ilmenite SnTiO3 by vdW-DF-cx -> density 4.69 g/cm³, energy above competing phases 10 meV/atom
NaBH3 (C2/c) by r2SCAN -> net magnetic moment 0.00 μB/atom
Li-doped Cu2O (10^17 cm⁻³) grown at 630 °C with an anion share of 0 by HSE06 defect energies with PBEsol corrections (remark: an upper limit) -> log10 of the compensating charge per cm³ 12
Mg13Sc4Nd3 (P4mm) by r2SCAN -> formation energy -0.08 eV/atom
AcRbS2 (R-3m) by HSE06 -> calculated least direct gap 3.90 eV
ThOBr2 (R3m) by r²SCAN+rVV10 -> formation energy -2.86 eV/atom; vs lab value: ThOBr2 (phase not stated): formation enthalpy = -1130 kJ/mol (298 K)
K3Na3La4O9 (R3m) by LDA -> formation energy -2.63 eV/atom
0.95 µm GaAs film with a doping density of 1 × 10^15 cm^-3 by VASP (mBJ) -> breakdown voltage 31.8 V, electrons' drift velocity at breakdown 0.499 10⁷ cm/s